{"compound": "SnO2 glass", "system": "reaction Sn-O + H2O → Sn-OH + H-O of one molecule with one Sn-O bond, product state at one 2.05 Å bond chosen for a low-energy transition state, attacked Sn bonded to 5 O, leaving O bonded to 3 Sn at 106° and 126° to that bond", "method": "r2SCAN+rVV10", "remark": "a learned potential made the glass; other bonds change too; the attacked bond doesn't fully break", "Bader charge of the attacked Sn [e]": 2.53, "Bader charge of the leaving O [e]": -1.31, "Bader charge of the molecule's O [e]": -1.32, "Bader charge of the transferred H [e]": 0.67}